First-principles data

Formula & Symmetry & Case & Method & Result \\
\hline
Al$_3$CoRu$_2$ & #129 & neutral C$_{i}$, 24-atom cell, μ$_i$ = μ$_i$(pure element) & PET-OMat-S (machine-learned potential) & defect formation enthalpy ΔH$_f$ 1.2 eV \\
BaH$_2$O$_7$Cl$_2$ & #15 & P$_{O}$ (site 4 of 4), on 1 of 14 sublattice sites & DFT-PBEsol & net spin magnetisation per cell 1 μB; maximum local spin moment 0.382 μB \\